Formula & Space group & Case & Functional & Remark & Result \\
\hline
Ba₂HgPSb & No. 2 & neutral mercury vacancy, simulation box of 30 atoms & M05 & - & theoretical maximum bandgap in the neighbourhood of the Fermi energy 1.881 eV; theoretical gap between the highest occupied and lowest unoccupied levels 1.881 eV \\
HfCuZn (101̄0) surface & No. 189 & 11.7 Å slab & r²SCAN+SOC & - & theoretical energy band gap 0.0 eV \\
La₂AsTe (110) surface & No. 123 & 15.6 Å slab & HSE06 & doubtful: it includes the strain energy of another functional's geometry & surface energy 0.5 J m⁻² \\
UPd₂Al₃ & No. 191 & neutral aluminum vacancy, simulation box of 36 atoms & PBEsol & not the ground state & DOS near EF (about ±0.4 eV) 1.365 states/eV per atom; DOS spin polarization near EF 61.11 %; net magnetic moment of the simulation cell (spin only) 12.51 μ_B; largest atomic spin magnetic moment 1.918 μ_B \\
Mg₂MnO₃ & No. 12 & substitutional calcium on the magnesium site, substitution level 1/8 & GAM & doubtful: it includes the strain energy of another functional's geometry & substitution energy 0.0 eV \\
LiScZrCoCu₂Al₃ & No. 6 & - & r²SCAN & - & mass density 4.816 g/cm3; mean NN distance 2.526 Å; a 6.336 Å; b lattice parameter 3.903 Å; length of lattice vector c 6.414 Å; β (conventional cell) 116.9 deg \\
PdNb₂S₆ & No. 12 & neutral niobium vacancy, 27 atoms per supercell, pure elements as reference & rVV10 & - & ΔEf 6.1 eV \\
SrCaGe & No. 157 & substitutional zirconium on the strontium site, substitution level 1/9 & r²SCAN+D3(BJ)-ATM & - & substitution energy 1.7 eV \\
MoNi5 & Cmmm & (100) surface, 7.1 Å film & r²SCAN & - & surface energy 2.7 J m⁻² \\
Rb₂SbF₅ (001) surface & No. 63 & 6.8 Å slab & HSE06 & - & theoretical energy band gap 5.0 eV \\
MoCuAl₄ & No. 123 & - & LDA & - & DOS near EF (about ±0.4 eV) 0.489 states/eV per atom \\
YCu3Al2 & Cmcm & - & HSE06 & - & DOS near EF (about ±0.4 eV) 0.324 states/eV per atom \\
SrGe₂As₂ & No. 166 & 2D sheet, 1-layer slab & HSE06 & - & theoretical smallest valence-to-conduction band gap at the same k-point 1.252 eV \\
Ga7As3Sb4 & Cm & neutral Sb-on-Ga antisite (site 4 of 7), 42-atom cell & r²SCAN+D3(BJ) & doubtful & net magnetic moment of the simulation cell (spin only) 0.138 μ_B; largest atomic spin magnetic moment 0.026 μ_B \\
MgBeSe₂ & No. 8 & - & LDA & - & hole effective mass (harmonic mean over directions) 0.459 m0 \\
K₃AlO₃ & No. 12 & substitutional lead on the aluminum site, substitution level 1/4 & HSE06 & - & substitution energy 6.5 eV \\
Sn₃Sb₄ & No. 215 & neutral tin interstitial, 28-atom supercell, Sb-rich conditions & rev-vdW-DF2 & doubtful: it includes the strain energy of another functional's geometry & ΔEf 0.6 eV \\
CsGeSbBr₆ (112̄0) surface & No. 149 & 7.2 Å slab & HSE06 & - & theoretical smallest valence-to-conduction band gap at the same k-point 3.561 eV \\
double perovskite La₂ZnIrO₆ (010) surface & - & 5.7 Å slab & r²SCAN+D3(BJ) & - & magnetic moment per atom 0.1 μB per atom \\
Ag₂Cu₅ (112̄0) surface & No. 166 & 6.7 Å slab & PBEsol & - & work function 4.4 eV \\
CsCl-type FeSi & - & substitutional antimony on the silicon site, substitution level 1/16 & MS-PBEl & - & DOS near EF (about ±0.4 eV) 0.654 states/eV per atom \\
Hf₆ZrCN₆ & No. 8 & substitutional phosphorus on the nitrogen site (site 2 of 6), substitution level 1/18 & HSE06 & - & DOS near EF (about ±0.4 eV) 0.237 states/eV per atom \\
HfZr₂Ga₂ (100) surface & No. 127 & 10.8 Å slab & r²SCAN+rVV10 & - & DOS near EF (about ±0.2 eV) 1.158 states/eV per atom \\
Ga2Al & P4/mmm & neutral Ga vacancy, 54-atom cell, Ga-rich & LDA & doubtful: it includes the strain energy of another functional's geometry & ΔEf 0.6 eV \\